First-principles data

| formula | symmetry | case | theory | remark | formation energy [eV/atom] |
|---|---|---|---|---|---|
| tetragonal YCu₄Al₈ | I4/mmm | - | DFT-PBE | - | -0.31 |
| Fe2Co3Pt3 | P4mm | - | MS2 | doubtful: it includes the strain energy of another functional's geometry | -0.17 |
| orthorhombic Cs₂SnPbBr₃Cl₃ | Pmmm | - | DFT-PBEsol | - | -1.44 |
| rhombohedral Sn₂GePb | R3m | - | PET-MAD-S 1.6 (machine-learned potential) | - | 0.11 |
| TlGaBi2 | P4/mmm | - | PET-OMAD-S (machine-learned potential) | - | 0.05 |
| cubic Sn₃PbTe₄ | Pm-3m | - | DFT-PBE | - | -0.32 |
| FeIr2Ni | P4/mmm | - | SevenNet-l3i5 (machine-learned potential) | not the ground state | -0.01 |
| monoclinic MnFeB₈ | P2/m | - | DFT-PBE | - | -0.24 |
| monoclinic Ge₄SSe₂Te | Pm | - | SCAN | doubtful: it includes the strain energy of another functional's geometry | -0.14 |
| monoclinic In₄AlP₄As | Cm | - | PBEsol+D3 | - | -0.26 |
| orthorhombic Pb₂LaNbO₆ | Pmm2 | - | rVV10 | - | -2.36 |
| trigonal InSc₅N₆ | P-3m1 | - | MACE-MPA-0 (machine-learned potential) | - | -1.58 |
| tetragonal InPbS₂ | P4/mmm | - | AM05 | - | -0.40 |
| Mg4CePtAg2 | R-3m | - | PET-OMat-S (machine-learned potential) | - | -0.29 |
| cubic KAgO | F-43m | - | DFT-PBEsol | - | -0.36 |
| rhombohedral CdZnSSe | R3m | - | DFT-PBE | - | -0.68 |
| trigonal ordered CuTe₀.₅Se₀.₅ | P3m1 | - | MACE-MPA-0 (machine-learned potential) | - | -0.08 |
| monoclinic Cd₄SSeTe₂ | Pm | - | DFT (r2SCAN) | doubtful: it includes the strain energy of another functional's geometry | -0.63 |
| monoclinic Ta₄Ti₃C₇ | Cm | - | SevenNet-0 (machine-learned potential) | - | -0.81 |
| hexagonal Au₂AgSn | P-6m2 | - | DFT (LDA) | - | -0.01 |
| trigonal RuCoNiGe₆ | P3m1 | - | DFT (r2SCAN) | - | -0.05 |
| hexagonal NaCdP | P6₃mc | - | DFT (LDA) | - | -0.26 |
| trigonal Fe₂CoNi | P3m1 | - | DFT-PBE | - | 0.06 |
| tetragonal PbCuS₂ | P4/mmm | - | MACE-MPA-0 (machine-learned potential) | - | -0.05 |
| MoReTe4 | P-6m2 | - | LAK | doubtful: it includes the strain energy of another functional's geometry | 0.00 |
| monoclinic ordered ZnS₀.₆Se₀.₄ | Cm | - | PET-OMat-S (machine-learned potential) | - | -0.77 |
| cubic V₂GaO₄ | Fd-3m | - | DFT (LDA) | - | -2.30 |
| SnGeTe2 | P2/m | P2/m order | DFT-PBEsol | - | -0.17 |
| Mg2SiSe6S | - | sheet | revPBE | doubtful: it includes the strain energy of another functional's geometry | -0.51 |
| hexagonal ReSTe | P-6m2 | - | DFT (r2SCAN) | doubtful: it includes the strain energy of another functional's geometry | -0.01 |
| tetragonal YBaCuMnO₅ | P4mm | - | DFT-PBEsol | - | -2.32 |
| trigonal ordered Ga₀.₆₂₅Al₀.₃₇₅As | P3m1 | P3m1 ordered phase, 12% dissimilar pairs | DFT-PBE | - | -0.39 |